Computed values

SnGePb$_5$Si (space group P222) / WC (remark: doubtful: it includes the strain energy of another functional's geometry) / energy of mixing from SnGeSi6 and SnGePb6 in the P-42m structure: 90.22 meV/atom